DFT results

- solid Mo(C5H5)(allyl)(CO)2, P21/c molecular crystal, 8 f.u. per primitive unit cell, hypothetical packing using the Cr analogue as template, disorder reduced to one ordered configuration: PBE0-D4//rev-vdW-DF2 (remark: the same calculation in rev-vdW-DF2 missed its lab check on differences between like compounds; melting and decomposition are ignored; this method overstates metal-organics' vapor pressures, on average over tenfold) decimal logarithm of the saturated vapour pressure in Pa at 25 °C 1.4, decimal logarithm of the saturated vapour pressure in Pa at 75 °C 3.4, decimal logarithm of the saturated vapour pressure in Pa at 125 °C 4.9, sublimation temperature T_sub at a vapour pressure of 1 mmHg 314 K
- pristine (001) facet of C54-type TiSi₂, C atom (bonded to 2 H and 2 C; one of 2 alike) of intact adsorbed BuSH, θ = 0.64 nm⁻²: RPBE ΔSCF on r2SCAN+rVV10 geometries (remark: not checked against measurements; the thin slab distorts; the surface is metastable, as it has a lower form; the hole is probably overscreened in this small cell) core-level C 1s binding-energy shift (relative to C bonded to 2 H and 2 C in gaseous BuSH, the lower in binding energy of 2 such, after adding the adsorbate-free surface's work function) -1.21 eV
- beta-Si3N4 in P63/m, O on N's site next to interstitial H, on the N site with 3 Si neighbours at a mean 1.73 Å, net spin 0 μB at charge +2 and 1 μB at charge +1: r2SCAN (remark: one charge is never the lowest (negative U); the pair isn't bound at some charges; the carrier changes its orbital on the way; from an extrapolated curve; such barriers missed their lab check, and real ones can be far lower) height of the crossing point above the initial-state minimum in the configuration coordinate diagram, electron capture at q = +2 0.02 eV, Marcus barrier for electron capture in charge state +2 0.02 eV, Marcus barrier for hole capture in charge state +1 0.28 eV
- amorphous HfO2 with 6.7 OH per nm², band of the rock of CH3 bonded to Si (mixed with the antisymmetric Si-C stretch of CH3 bonded to Si; bend of OH bonded to two Hf; the 2nd highest in wavenumber of 3 such; 2 modes per cell) at the reacting site after the step O-H* + SiMe3(NMe2) → O-SiMe3* + HNMe2, 1.2 nm² cell: PBEsol (remark: such values missed their lab check in r2SCAN+rVV10; one small patch, and a learned potential made the glass; the product may have lower forms) intensity-weighted centroid of the harmonic frequencies 712 cm-1
- amorphous In-Ga-O with In:Ga = 3:1, In atom (neighbours O at 2.07, 2.11, 2.16 and 2.20 Å; H at 1.79 Å; nearest metal In at 3.36 Å; 1.79 Å from the defect) at interstitial H (charge -1; as H on metal; nearest metals In at 1.8 Å, In at 1.9 Å, In at 3.0 Å, In at 3.1 Å and In at 3.1 Å): HSE06 on r2SCAN geometries (remark: such values missed their lab check, which had only other elements; a learned potential made the glass; usually not the lowest form at this charge) quadrupole coupling constant C_Q of ¹¹⁵In -139 MHz, EFG asymmetry parameter η 0.72
- ZnGaInO₄, primary O recoil, layered, Ga/Zn-ordered, axes b < a < c, PKA bonded to 1 Ga and 3 In, 182-atom supercell, 0 K, recoil ~3° off [1̄00], 28° from the closest bond direction, impact parameter 1.1 Å to the In atom 2.0 Å ahead: r2SCAN molecular dynamics (remark: may be off, as a trajectory didn't conserve energy well) maximum kinetic energy of any atom other than the PKA at a recoil energy of 20.6 eV 5.1 eV, maximum kinetic energy of any atom other than the PKA at a recoil energy of 22.6 eV 6.6 eV
- diamond cubic Si, selenium substitutional, q = +1, 1 unpaired spin: PBEsol (partly with r2SCAN force constants) + T-matrix (remark: not checked against measurements; leaves out scattering by the defect's spin or reorientation; from a small supercell, whose images affect the defect strongly) lowest frequency of resonant phonon scattering, identified from phase shifts, sharp or broad 2.8 THz
- Al₃Cu₂ in P3̄m1: r2SCAN bulk electronic density of states at E_F 0.190 states/(eV atom)
- wurtzite AlN in P6₃mc, calcium-on-aluminum substitution neighboring an interstitial hydrogen atom, charge +1, spin 1/2, about C1 symmetry, nucleus: Al with 4 N at 1.85 to 1.94 Å, 1.94 Å from the atom with the most spin: HSE06 (remark: the isotropic part lacks core polarization) ²⁷Al isotropic hyperfine coupling constant -22.1 MHz, ²⁷Al dipolar hyperfine coupling b (A_∥ = a_iso + 2b) 1.08 MHz
- single tungsten adatom on Ta(110) whose surface layer is a quarter Mg: r2SCAN+rVV10 (remark: the adatom is metastable, as it's lower once it enters or rearranges the surface; the added element's arrangement is assumed) energy change on exchange with a surface atom -2.584 eV
- amorphous Ga-Zn-O with Ga:Zn = 1:5, O atom (bonded to 4 Zn; to 5 Zn without the defect; 3.05 Å from the defect) at interstitial H (charge -1; as a hydroxyl; nearest metals Zn at 2.4 Å, Zn at 2.6 Å, Zn at 2.7 Å, Zn at 2.7 Å and Zn at 2.7 Å): r2SCAN (remark: not checked against measurements; a learned potential made the glass; metals trap two of the electrons, and in HSE06 such forms are almost never as stable as charge +1; includes a lasting rearrangement of the glass; without the cell's charged background, about 0.2 eV higher per unit of positive charge; with the core hole its sign may differ) O 1s BE shift (initial state only) vs. mean O BE of the defect-free film -0.62 eV, initial-state chemical shift of the O 1s XPS binding energy from the same atom's defect-free value -0.44 eV
- vitreous GeS₂, one Cl2 molecule, at the bottleneck in one periodic cell, closest contact 3.06 Å between Cl of the gas and S of the glass, opening centred 1.91 Å from the nearest atom of the undisturbed structure: transition-state theory on r2SCAN+rVV10 (remark: not checked against measurements; a learned potential made the glass; for the intact gas, which may also react with the glass; uncertain by an order of magnitude or more; a real film may be far more permeable) log10 P at 200 °C for that cell (dilute-gas permeability P in mol/(m·s·Pa)) -24.8, log10 P at 400 °C for that cell (dilute-gas permeability P in mol/(m·s·Pa)) -22.0
- gas-phase reaction of Pt(CH₃)₂(cod) and SiH₂Cl₂ yielding PtH(CH₃)(cod) and SiHCl₂CH₃, cod: 1,5-cyclooctadiene: transition-state theory with Eckart tunneling on PW6B95-D3(BJ)//ωB97X-D3(BJ) (remark: not checked against measurements; part of the path wasn't followed, so the barrier may be higher) log10(k_∞/cm³ molecule⁻¹ s⁻¹) at 100 °C -23.1, log10(k_∞/cm³ molecule⁻¹ s⁻¹) at 200 °C -21.6, log10(k_∞/cm³ molecule⁻¹ s⁻¹) at 300 °C -20.7, log10(k_∞/cm³ molecule⁻¹ s⁻¹) at 400 °C -20.0
- gas-phase dissociation Mo(NCMe)2⁺ (rearranged) → Mo(NCMe)⁺ (rearranged) + MeCN, NCMe: acetonitrile: ωB97M-V//ωB97X-D3(BJ) (remark: not checked against measurements) energy change on dissociation at 0 K 2.00 eV
- aqueous cleavage of the Si-H bond of Si-H on the dimer of a nine-atom cage cut from Si(100) and capped with H (a cluster model of silicon) by water (helped by NH3), associative pathway, 3 additional explicit waters, etchant concentration 1 mol/L: PBE0-D3(BJ)/SMD//B3LYP-D4 (remark: this method missed its lab check; the change with temperature is unreliable) log10 of the reaction rate per bond in 1/s from the Eyring equation at 80 °C with 1 M etchant -3.2
- single Ru adatom at an A step (with a square microfacet) of Pd(111): PBEsol (remark: the adatom is metastable, as it's lower once it enters or rearranges the surface) relative energy of the lower-edge step site (terrace = 0) -1.269 eV
- amorphous In-Zn-O with In:Zn = 1:3, Zn atom (bonded to 4 O; 2.99 Å from the defect) at two interstitial H from a split H2 (charge 0; as one H on metal and a hydroxyl; the metals nearest to either H are Zn at 1.6 Å, Zn at 2.3 Å, Zn at 2.4 Å, Zn at 2.4 Å and Zn at 2.6 Å): HSE06 on r2SCAN geometries (remark: such values missed their lab check; a learned potential made the glass) ⁶⁷Zn NQCC (C_Q) -16.6 MHz
- beta-Ga₂O₃ in C2/m, rhenium-on-gallium substitution, +1 charge state, spin-3/2, at the Ga site with 6 O neighbors at an average distance of 2.00 Å, near-Cs symmetry: PBEsol on HSE06 geometries summed spin population Σρ(Ga) 0.11 electrons, summed spin population Σρ(O) 0.74 electrons, summed spin population Σρ(Re) 2.15 electrons
- amorphous phase of In-Ga-Zn-O with 2:3:1 cation stoichiometry, O atom (neighbours Ga at 1.92 Å (which has 3 O), Zn at 1.93 Å (4 O), In at 2.17 Å (6 O), In at 2.50 Å (4 O); 2.44 Å from the defect) at an O vacancy holding one H (charge -1; as H on metal; the missing O was bonded to 2 In and 2 Ga; nearest metals In at 1.6 Å, In at 2.1 Å, Ga at 2.2 Å, Ga at 2.3 Å and Zn at 3.4 Å): LAK ΔSCF on r2SCAN geometries (remark: not checked against measurements; a learned potential made the glass; metals trap two of the electrons, and in HSE06 such forms are almost never as stable as charge +1; without the cell's charged background, about 0.2 eV higher per unit of positive charge) O 1s XPS binding energy shift vs. the mean over O atoms in the defect-free film -0.13 eV
- elementary step SiH₂I₂* → SiH₂I* + I* on the I-precovered (5.2 per nm²) Si-terminated NbSi₂(101̄2) surface, lateral cell area: 1.53 nm²: rev-vdW-DF2 (remark: this method missed its lab check on clean surfaces' barriers; a lower path, on which other bonds change too, may exist) transition-state energy relative to the gas-phase reactant 0.38 eV
- α-GaN, boron-on-gallium substitution neighboring a native gallium interstitial, charge 0, Cs symmetry, local vibrational mode: the highest of 4, mainly a stretch of N-B: r2SCAN harmonic vibrational frequency shift on substituting ¹⁰B for the defect's ¹¹B 44.6 cm-1, change in harmonic vibrational frequency upon ¹⁵N labeling of one ¹⁴N located 1.32 Å from the B of the defect -21.8 cm-1
- rutile SnO₂, rhenium-on-tin substitution, net spin moment: 1 μB for charge +2, 2 μB for charge +1: r2SCAN + one-dimensional multiphonon theory with HSE06 coupling (remark: other routes probably dominate; such values missed their lab check badly, and real capture can be far faster) direct non-radiative multiphonon capture cross-section for electrons at 300 K, defect initially in charge state +2 2e-19 cm²
- α-cristobalite SiO2(101) with 4.9 single silanols per nm², reaction O-SiH3* + MeNH2 → O-SiH2(NHMe)* + H2 (co-reactant's ligand exchange; following O-H* + SiH3(NiPr2) → O-SiH3* + HNiPr2; the grafted Si is bonded to one O of the surface), 1.63 nm² cell: transition-state theory on RPBE//r2SCAN+rVV10 (remark: r2SCAN+rVV10 missed its lab check on barriers; a higher saddle may lie on the way) log10 of the first-order rate constant in s⁻¹ for barrier crossing from the adsorbed state at 300 °C -0.5, log10 of the first-order rate constant in s⁻¹ for barrier crossing from the adsorbed state at 400 °C 1.1
- monolayer AlInTe₃ in the α-In₂Se₃ structure with atomic sequence Te–Al–Te–In–Te from bottom to top, relaxed from a polar start, tetrahedral metal below and octahedral metal above: HSE06 on r2SCAN+rVV10 geometries (remark: not checked against measurements; another form is lower than the polar one) calculated VBM–CBM gap 1.20 eV